Simulation summary

1. TiO(SO4) (space group Pnma), (001) surface, ending in O over Ti: r2SCAN energy of occupied surface states above the valence band maximum 0.27 eV, onset of empty surface states below the bulk CB edge 0.36 eV, isotropic surface stress f (tensile positive) 0.0 N/m
2. CaTi2F10 (space group C2), (10-2) surface, ending in F over F and CaTi2F6: r2SCAN energy of occupied surface states above the valence band maximum 0.40 eV, onset of empty surface states below the bulk CB edge 0.34 eV, isotropic surface stress f (tensile positive) -0.2 N/m